[DFT-r2SCAN] CoNiIr2 [I-4m2]: per-atom electron population of the occupied Co(3d) states = 7.7, barycentre of the filled part of the Co 3d band referenced to the Fermi energy = -2.67 eV, per-atom electron population of the occupied Ni(3d) states = 8.8, barycentre of the filled part of the Ni 3d band referenced to the Fermi energy = -2.17 eV, per-atom electron population of the occupied Ir(5d) states = 7.9, barycentre of the filled part of the Ir 5d band referenced to the Fermi energy = -3.89 eV
[DFT-r2SCAN] barium lanthanum ruthenium oxide Ba4LaRu3O12 [No. 8]: per-atom electron population of the occupied Ba(5p) states = 5.9, band center ε_5p − E_VBM of occupied Ba states = -12.49 eV, per-atom electron population of the occupied La(5d) states = 1.3, band center ε_5d − E_VBM of occupied La states = -3.90 eV, per-atom electron population of the occupied La(4f) states = 0.3, band center ε_4f − E_VBM of occupied La states = -2.96 eV
[DFT-r2SCAN] barium cobalt ruthenium arsenide BaCoRuAs2 [No. 119]: per-atom electron population of the occupied As(4s) states = 1.7, barycentre of the filled part of the As 4s band referenced to the Fermi energy = -11.88 eV, per-atom electron population of the occupied As(4p) states = 3.9, barycentre of the filled part of the As 4p band referenced to the Fermi energy = -4.16 eV
[DFT-r2SCAN] G-type La2Si2O7: per-atom electron population of the occupied O(2p) states = 5.0, band center ε_2p − E_VBM of occupied O states = -1.90 eV
[DFT-r2SCAN] intermetallic MgRhAuIn [No. 99]: per-atom electron population of the occupied Rh(4d) states = 8.7, barycentre of the filled part of the Rh 4d band referenced to the Fermi energy = -2.27 eV, per-atom electron population of the occupied Au(5d) states = 9.7, barycentre of the filled part of the Au 5d band referenced to the Fermi energy = -5.10 eV, per-atom electron population of the occupied In(5s) states = 1.1, barycentre of the filled part of the In 5s band referenced to the Fermi energy = -6.61 eV
[DFT-r2SCAN] chromium selenide Cr7Se8 [No. 12]: per-atom electron population of the occupied Cr(3d) states = 4.8, barycentre of the filled part of the Cr 3d band referenced to the Fermi energy = -2.49 eV, per-atom electron population of the occupied Se(4p) states = 4.7, barycentre of the filled part of the Se 4p band referenced to the Fermi energy = -4.12 eV
[DFT-r2SCAN] WPt8 [I4/mmm]: per-atom electron population of the occupied W(5d) states = 4.7, barycentre of the filled part of the W 5d band referenced to the Fermi energy = -4.30 eV, per-atom electron population of the occupied Pt(5d) states = 8.9, barycentre of the filled part of the Pt 5d band referenced to the Fermi energy = -3.74 eV
[DFT-r2SCAN] CsLaTe3O8 [No. 2]: per-atom electron population of the occupied Cs(5p) states = 6.0, band center ε_5p − E_VBM of occupied Cs states = -6.37 eV, per-atom electron population of the occupied La(5d) states = 1.1, band center ε_5d − E_VBM of occupied La states = -2.93 eV, per-atom electron population of the occupied La(4f) states = 0.2, band center ε_4f − E_VBM of occupied La states = -1.82 eV
[r²SCAN+rVV10] C12H17ClN2OS [No. 2]: per-atom electron population of the occupied N(2p) states = 3.6, band center ε_2p − E_VBM of occupied N states = -6.03 eV, per-atom electron population of the occupied S(3p) states = 3.9, band center ε_3p − E_VBM of occupied S states = -3.24 eV, per-atom electron population of the occupied Cl(3p) states = 5.7, band center ε_3p − E_VBM of occupied Cl states = -1.31 eV
[r²SCAN+rVV10] barium aluminum tin sulfide BaAl2SnS6 [No. 15]: per-atom electron population of the occupied S(3p) states = 4.8, band center ε_3p − E_VBM of occupied S states = -1.93 eV
[DFT-r2SCAN] scandium zirconium iron telluride Sc3Zr3FeTe2 [No. 189]: per-atom electron population of the occupied Sc(3d) states = 1.9, barycentre of the filled part of the Sc 3d band referenced to the Fermi energy = -1.57 eV, per-atom electron population of the occupied Zr(4d) states = 3.2, barycentre of the filled part of the Zr 4d band referenced to the Fermi energy = -1.60 eV, per-atom electron population of the occupied Fe(3d) states = 6.8, barycentre of the filled part of the Fe 3d band referenced to the Fermi energy = -2.31 eV
[DFT-r2SCAN] La6Au5Ga [Immm]: per-atom electron population of the occupied Ga(4s) states = 1.3, barycentre of the filled part of the Ga 4s band referenced to the Fermi energy = -5.91 eV, per-atom electron population of the occupied Ga(4p) states = 2.2, barycentre of the filled part of the Ga 4p band referenced to the Fermi energy = -1.38 eV
[r²SCAN+rVV10] InTeI [P21/c]: per-atom electron population of the occupied In(5s) states = 1.1, band center ε_5s − E_VBM of occupied In states = -5.41 eV, per-atom electron population of the occupied In(5p) states = 1.7, per-atom electron population of the occupied Te(5s) states = 1.7, band center ε_5s − E_VBM of occupied Te states = -10.35 eV, per-atom electron population of the occupied Te(5p) states = 4.2
[DFT-r2SCAN] Sc3TeSe2 [Immm]: per-atom electron population of the occupied Sc(3d) states = 2.0, barycentre of the filled part of the Sc 3d band referenced to the Fermi energy = -3.05 eV, per-atom electron population of the occupied Te(5s) states = 1.7, barycentre of the filled part of the Te 5s band referenced to the Fermi energy = -13.04 eV, per-atom electron population of the occupied Te(5p) states = 4.7, barycentre of the filled part of the Te 5p band referenced to the Fermi energy = -4.59 eV
[DFT-r2SCAN] Ru3CuGa4 [Pmmm]: per-atom electron population of the occupied Ga(4p) states = 2.1, barycentre of the filled part of the Ga 4p band referenced to the Fermi energy = -4.42 eV
[r²SCAN+U] MgMnSbO6 [No. 163]: per-atom electron population of the occupied O(2p) states = 5.0, barycentre of the filled part of the O 2p band referenced to the Fermi energy = -2.72 eV